First-principles data

Task: estimate the r2SCAN+rVV10 result for the (0001) face of trigonal Cu₂PdTe₆ (P-31m).
Answer: surface energy 0.42 J/m2

Task: estimate the DFT (r2SCAN) result for the (231) face of tetragonal Ti₄Pb (I4/m).
Answer: surface energy 1.60 J/m2

Q: What does the study of adsorption in HSE06+D4 (starting from r2SCAN's structures) give for the (001) face of tetragonal NaIr₂Si₂ (I4/mmm)?
A: The adsorption energy of CO by HSE06+D4 is -0.37 eV.

Task: estimate the DFT (r2SCAN) result for rhombohedral Li₇NbO₆ (R3).
Answer: energy to sulfide it with H2S -0.78 eV per H₂S